Computed values

r2SCAN molecular dynamics gives the recoil ejection of SiO from the surface of Si0.5Ge0.5(100)-(2 × 1) with singly H-capped dimer atoms and 0.8 × 10¹⁴ cm⁻² of added O (outward-normal kick to the whole SiO group incl. shared ligands, 3 Si-Ge and 1 O-Si bonds to the surface, Si 2.83 Å below the highest atom, 1.22 nm² cell, 0 K, one trajectory, 10.31 eV recoil) a perpendicular kinetic energy E⊥ of SiO at 8.09 fs of 8.85 eV, a perpendicular kinetic energy E⊥ of SiO at 16.82 fs of 6.20 eV, a perpendicular kinetic energy E⊥ of SiO at 27.3 fs of 4.09 eV, a perpendicular kinetic energy E⊥ of SiO at 40.8 fs of 2.97 eV, a perpendicular kinetic energy E⊥ of SiO at 54.3 fs of 2.51 eV and a perpendicular kinetic energy E⊥ of SiO at 70.8 fs of 2.10 eV.